Computed values

MACE-MPA-0 (machine-learned potential) predicts that SrPbS₂O₈ (Pmc2₁, orthorhombic) has a maximum zone-centre phonon frequency ω_max of the modelled cell of 1154 cm⁻¹.